{"compound": "W(NtBu)2(NMe2)2 adsorbed on Ru(0001), with a quarter layer of O in hcp hollows (2×2)", "system": "intact molecule, surface coverage 0.57 nm^-2", "method": "r²SCAN+rVV10", "largest change in C-H bond length on adsorption [Å]": 0.018}
{"compound": "RuCpEt(CO)2 adsorbed on bare Mo(110)", "system": "intact molecule, surface coverage 0.89 nm^-2", "method": "r²SCAN+rVV10", "largest change in C-H bond length on adsorption [Å]": 0.084}